Calculated properties

CCSD(T)//ωB97X-D3(BJ) predicts that the gas-phase oxidative addition of CH3OH to IrCl(CO)3 to form IrH(CH3O)Cl(CO)3 (remark: the same calculation in ωB97M-V missed its lab check on activation energies; its basis overbinds saddles with such heavy atoms, so the barrier is probably too low) has a Δ‡H at 298 K (singlet PES, referenced to separated reactants) of 161.3 kJ/mol.
CCSD(T)//ωB97X-D3(BJ) predicts that the reaction of NbF3I2 with HI to form NbF2I3 and HF in the gas phase (remark: the same calculation in ωB97M-V missed its lab check on activation energies; its basis overbinds saddles with such heavy atoms, so the barrier is probably too low) has a Δ‡H at 298 K (singlet PES, referenced to separated reactants) of 29.7 kJ/mol.
PBE0-D3(BJ)//ωB97X-D3(BJ) gives the gas-phase abstraction SiH(N(CH3)2)3 + NH2 → SiH(N(CH2)(CH3))(N(CH3)2)2 + NH3 (remark: the same calculation in ωB97M-V missed its lab check on activation energies) an enthalpy of the doublet transition state relative to the separated reactants at 298 K of -8.4 kJ/mol.
CCSD(T)//ωB97X-D3(BJ) gives the gas-phase protolysis Si(CH3)2(N(CH3)2)(NH2) + NH3 → Si(CH3)(N(CH3)2)(NH2)2 + CH4 (remark: the same calculation in ωB97M-V missed its lab check on activation energies) a Δ‡H at 298 K (singlet PES, referenced to separated reactants) of 198.5 kJ/mol.
PW6B95-D3(BJ)//ωB97X-D3(BJ) predicts that the gas-phase protolysis MoClF5 + HCl → MoCl2F4 + HF (remark: the same calculation in ωB97M-V missed its lab check on activation energies) has a Δ‡H at 298 K (singlet PES, referenced to separated reactants) of 85.8 kJ/mol.
r2SCAN-D4//ωB97X-D3(BJ) predicts that the gas-phase protolysis Pt(CH3)2(cod) + HN(CH3)2 → Pt(N(CH3)2)(CH3)(cod) + CH4 (cod: 1,5-cyclooctadiene) (remark: the same calculation in ωB97M-V missed its lab check on activation energies) has a Δ‡H at 298 K (singlet PES, referenced to separated reactants) of 136.8 kJ/mol.
CCSD(T)//ωB97X-D3(BJ) predicts that the gas-phase insertion reaction of SiF2 with Pt(CH3)2(CO)2 giving Pt(SiF2CH3)(CH3)(CO)2 (remark: the same calculation in ωB97M-V missed its lab check on activation energies; its basis overbinds saddles with such heavy atoms, so the barrier is probably too low) has a Δ‡H at 298 K (singlet PES, referenced to separated reactants) of 3.8 kJ/mol.
PW6B95-D3(BJ)//ωB97X-D3(BJ) predicts that the gas-phase insertion SiH3N(CH3)2 + SiHCl → CH3N(CH3)SiH2SiH2Cl (remark: the same calculation in ωB97M-V missed its lab check on activation energies) has a Δ‡H at 298 K (singlet PES, referenced to separated reactants) of -40.5 kJ/mol.
PW6B95-D3(BJ)//ωB97X-D3(BJ) gives the protonolysis reaction ZrF4 + CH3CH(CH3)OH → Zr(CH3CH(CH3)O)F3 + HF in the gas phase (remark: the same calculation in ωB97M-V missed its lab check on activation energies; the saddle lies below the separated products) a Δ‡H at 298 K (singlet PES, referenced to separated reactants) of -7.3 kJ/mol.
ωB97M-V//ωB97X-D3(BJ) gives the gas-phase ligand substitution of Nb(CH3)3Cl2 with SiH3N(CH3)2, giving Nb(N(CH3)2)(CH3)3Cl and releasing SiH3Cl (remark: not checked against measurements) a Δ‡H at 298 K (singlet PES, referenced to separated reactants) of 54.9 kJ/mol.
ωB97M-V//ωB97X-D3(BJ) gives the gas-phase protolysis Pt(CH3)CpI2 + HI → PtCpI3 + CH4 (remark: this method missed its lab check on activation energies) a Δ‡H at 298 K (singlet PES, referenced to separated reactants) of 142.3 kJ/mol.
PBE0-D3(BJ)//ωB97X-D3(BJ) predicts that the gas-phase abstraction Ru(cod)(CO)3 + OH → Ru(cyclo[CH2CH2CHCHCH2CHCHCH])(CO)3 + H2O (cod: 1,5-cyclooctadiene) (remark: the same calculation in ωB97M-V missed its lab check on activation energies) has an enthalpy of the doublet transition state relative to the separated reactants at 298 K of -28.4 kJ/mol.
PBE0-D3(BJ)//ωB97X-D3(BJ) gives the gas-phase ligand exchange Ti(N(CH3)2)2Cl2 + Si2H6 → TiH(N(CH3)2)2Cl + SiH3SiH2Cl (remark: not checked against measurements; the saddle lies below the separated products) a Δ‡H at 298 K (singlet PES, referenced to separated reactants) of 105.0 kJ/mol.
r2SCAN-D4//ωB97X-D3(BJ) gives the gas-phase oxidative addition of N2H4 to Rh(CH2CHCH2)(CO)2 to form Rh(CH2CHCH2)(NH2)2(CO)2 (remark: the same calculation in ωB97M-V missed its lab check on activation energies; spin-contaminated) a Δ‡H at 298 K (singlet PES, referenced to separated reactants) of 146.3 kJ/mol.
PW6B95-D3(BJ)//ωB97X-D3(BJ) gives the gas-phase silylation ScCp2Cl + SiH4 → Sc(SiH3)CpCl + CpH (remark: not checked against measurements; the saddle lies below the separated products) a Δ‡H at 298 K (singlet PES, referenced to separated reactants) of 129.2 kJ/mol.
r2SCAN-D4//ωB97X-D3(BJ) gives the gas-phase addition W((CH3)3CN)2(N(CH3)2)2 + H2 → WH((CH3)3CNH)((CH3)3CN)(N(CH3)2)2 (remark: not checked against measurements) a Δ‡H at 298 K (singlet PES, referenced to separated reactants) of 132.9 kJ/mol.
CCSD(T)//ωB97X-D3(BJ) predicts that the reaction of Ga(CH3)F2 with HF to form GaF3 and CH4 in the gas phase (remark: the same calculation in ωB97M-V missed its lab check on activation energies; its basis overbinds saddles with such heavy atoms, so the barrier is probably too low) has a Δ‡H at 298 K (singlet PES, referenced to separated reactants) of 53.4 kJ/mol.
PW6B95-D3(BJ)//ωB97X-D3(BJ) predicts that the gas-phase abstraction Ti(CH3CH(CH3)O)4 + OH → Ti(CH3CH(CH2)O)(CH3CH(CH3)O)3 + H2O (remark: the same calculation in ωB97M-V missed its lab check on activation energies) has an enthalpy of the doublet transition state relative to the separated reactants at 298 K of -28.0 kJ/mol.
ωB97M-V//ωB97X-D3(BJ) predicts that the gas-phase abstraction Ru(Me-amd)2(CO)2 + CH3 → Ru(CH3NC(CH3)NCH2)(Me-amd)(CO)2 + CH4 (Me-amd: N,N'-dimethylacetamidinate) (remark: this method missed its lab check on activation energies) has an enthalpy of the doublet transition state relative to the separated reactants at 298 K of 30.3 kJ/mol.
ωB97M-V//ωB97X-D3(BJ) gives the gas-phase reaction MoCp2 + B(OH)(OSiH3)2 → MoH(OB(OSiH3)2)Cp2 (second reactant: a molecular model of boron's hydroxyl; surface modeled: silica) (remark: not checked against measurements) a Δ‡H at 298 K (triplet PES, referenced to separated reactants) of 95.7 kJ/mol.
CCSD(T)//ωB97X-D3(BJ) predicts that the reaction of SiBr2F2 with HF to form SiBrF3 and HBr in the gas phase (remark: the same calculation in ωB97M-V missed its lab check on activation energies; its basis overbinds saddles with such heavy atoms, so the barrier is probably too low) has a Δ‡H at 298 K (singlet PES, referenced to separated reactants) of 113.3 kJ/mol.
PBE0-D3(BJ)//ωB97X-D3(BJ) gives the gas-phase silylation RhCl3 + SiHCl3 → Rh(SiCl3)Cl2 + HCl (remark: not checked against measurements; a ground state's spin is unsure) a Δ‡H at 298 K (singlet PES, referenced to separated reactants) of -69.1 kJ/mol.
ωB97M-V//ωB97X-D3(BJ) predicts that the homogeneous gas reaction in which SnCl2 and SiH(CH3)3 swap ligands to yield SnHCl and SiCl(CH3)3 (remark: not checked against measurements) has a Δ‡H at 298 K (singlet PES, referenced to separated reactants) of 60.2 kJ/mol.
PBE0-D3(BJ)//ωB97X-D3(BJ) predicts that the homogeneous gas reaction in which MoO2F2 and SiH(CH3)3 swap ligands to yield MoH(O)2F and SiF(CH3)3 (remark: not checked against measurements) has a Δ‡H at 298 K (singlet PES, referenced to separated reactants) of 39.9 kJ/mol.
PW6B95-D3(BJ)//ωB97X-D3(BJ) gives the gas-phase protolysis Rh(CH2CHCH2)3 + CH3CH2OH → Rh(CH2CHCH2)2(CH3CH2O) + CH3CHCH2 (remark: the same calculation in ωB97M-V missed its lab check on activation energies; the saddle lies below the separated products) a Δ‡H at 298 K (singlet PES, referenced to separated reactants) of 51.5 kJ/mol.
ωB97M-V//ωB97X-D3(BJ) gives the gas-phase ligand exchange Rh(Me-amd)(CO)2 + Zn(C2H5)2 → Rh(C2H5)(CO)2 + Zn(Me-amd)(C2H5) (Me-amd: N,N'-dimethylacetamidinate) (remark: not checked against measurements; the saddle lies below the separated products) a Δ‡H at 298 K (singlet PES, referenced to separated reactants) of -5.0 kJ/mol.
PW6B95-D3(BJ)//ωB97X-D3(BJ) predicts that the homogeneous gas reaction in which GeH(CH2CH3)3 and Zn(C2H5)2 swap ligands to yield Ge(CH2CH3)4 and ZnH(C2H5) (remark: not checked against measurements) has a Δ‡H at 298 K (singlet PES, referenced to separated reactants) of 129.3 kJ/mol.